## K4BaNp3O12 (space group Im-3m)
r2SCAN shifted to the HSE06 gap results
refractive index at long wavelengths: 1.97
electronic permittivity: 3.88
refractive index at 589 nm: 2.03
Abbe number: 22
onset of direct absorption at 1 per μm: 4.12 eV
calculated onset above band gap: 0.57 eV

## CsMnScCl6 (cesium manganese scandium chloride) (space group P312, #149)
r2SCAN+U+rVV10 shifted to the HSE06 gap results
refractive index at long wavelengths: 1.67
electronic permittivity: 2.78
refractive index at 589 nm: 1.69
birefringence at long wavelengths: 0.007
birefringence at 589 nm: 0.009
Abbe number: 36

## Ba2GaUO6 (barium gallium uranium oxide) (space group Fm-3m, #225)
r2SCAN+U shifted to the HSE06 gap results
refractive index at long wavelengths: 2.03
electronic permittivity: 4.12
refractive index at 589 nm: 2.07
Abbe number: 39
onset of direct absorption at 1 per μm: 5.38 eV
calculated onset above band gap: 1.36 eV

## KNaMnCl4 (space group P21/m)
r2SCAN+U+rVV10 shifted to the HSE06 gap results
refractive index at long wavelengths: 1.63
electronic permittivity: 2.65
refractive index at 589 nm: 1.65
birefringence at long wavelengths: 0.023
birefringence at 589 nm: 0.025
Abbe number: 43

## Ba2GeF8 (space group C2/m, #12)
r2SCAN shifted to the HSE06 gap results
refractive index at long wavelengths: 1.50
electronic permittivity: 2.25
refractive index at 589 nm: 1.51
birefringence at long wavelengths: 0.015
birefringence at 589 nm: 0.015
Abbe number: 98

## Cs3Hg2F9 (cesium mercury fluoride) (space group P-3m1, #164)
r2SCAN shifted to the HSE06 gap results
refractive index at long wavelengths: 3.65
electronic permittivity: 13.3
refractive index at 589 nm: 0.68
birefringence at long wavelengths: 1.194
birefringence at 589 nm: 0.366
onset of direct absorption at 1 per μm: 0.47 eV

## LiMnAs (space group P4/nmm)
r2SCAN shifted to the HSE06 gap results
refractive index at long wavelengths: 2.91
electronic permittivity: 8.44
refractive index at 589 nm: 3.49
birefringence at long wavelengths: 0.202
birefringence at 589 nm: 0.389
onset of direct absorption at 1 per μm: 2.12 eV

## Li2CuNiF6 (lithium copper nickel fluoride) (space group P21/c, #14)
r2SCAN+U shifted to the HSE06 gap results
refractive index at long wavelengths: 1.49
electronic permittivity: 2.23
refractive index at 589 nm: 1.50
birefringence at long wavelengths: 0.048
birefringence at 589 nm: 0.053
Abbe number: 66

## CaGa2Br4 (calcium gallium bromide) (space group C2/m, #12)
r2SCAN+rVV10 shifted to the HSE06 gap results
refractive index at long wavelengths: 2.21
electronic permittivity: 4.88
refractive index at 589 nm: 2.36
birefringence at long wavelengths: 0.208
birefringence at 589 nm: 0.338
Abbe number: 9.3

## CaCO3 (space group P-1, #2)
r2SCAN shifted to the HSE06 gap results
refractive index at long wavelengths: 1.63
electronic permittivity: 2.66
refractive index at 589 nm: 1.65
birefringence at long wavelengths: 0.184
birefringence at 589 nm: 0.192
Abbe number: 65
measured: CaCO3 (R-3c): size of the birefringence = 0.172 (chalk pigment); CaCO3 (calcite): refractive index = 1.658 (at 589 nm, one index of a birefringent crystal); CaCO3 (calcite, R-3c): electronic permittivity = 2.683 (in the basal plane, extrapolated from visible refractive index, refractive index dispersion)

## C16H12CdN6S4 (space group P21/c, #14)
r2SCAN+rVV10 shifted to the HSE06 gap results
refractive index at long wavelengths: 1.95
electronic permittivity: 3.79
refractive index at 589 nm: 2.11
birefringence at long wavelengths: 0.258
birefringence at 589 nm: 0.427
onset of direct absorption at 1 per μm: 2.27 eV

## NaTl2Al3F12 (sodium thallium aluminum fluoride) (space group R-3m, #166)
r2SCAN shifted to the HSE06 gap+SOC results
refractive index at long wavelengths: 1.55
electronic permittivity: 2.40
refractive index at 589 nm: 1.57
birefringence at long wavelengths: 0.005
birefringence at 589 nm: 0.006
Abbe number: 44

## Cs2KCu3P2 (cesium potassium copper phosphide) (space group R-3m, #166)
r2SCAN+rVV10 shifted to the HSE06 gap results
refractive index at long wavelengths: 2.53
electronic permittivity: 6.38
refractive index at 589 nm: 2.99
birefringence at long wavelengths: 0.160
birefringence at 589 nm: 0.367
onset of direct absorption at 1 per μm: 2.17 eV

## KLu(CO3)2 (space group C2/c, #15)
r2SCAN shifted to the HSE06 gap results
refractive index at long wavelengths: 1.65
electronic permittivity: 2.73
refractive index at 589 nm: 1.67
birefringence at long wavelengths: 0.120
birefringence at 589 nm: 0.125
Abbe number: 63

## C9H12N4S2 (space group Fdd2)
r2SCAN+rVV10 shifted to the HSE06 gap results
refractive index at long wavelengths: 1.83
electronic permittivity: 3.37
refractive index at 589 nm: 1.89
birefringence at long wavelengths: 0.286
birefringence at 589 nm: 0.335
Abbe number: 21

## BaZn2O3 (barium zinc oxide) (space group Immm, #71)
r2SCAN shifted to the HSE06 gap results
refractive index at long wavelengths: 2.00
electronic permittivity: 4.00
refractive index at 589 nm: 2.05
birefringence at long wavelengths: 0.010
birefringence at 589 nm: 0.010
Abbe number: 30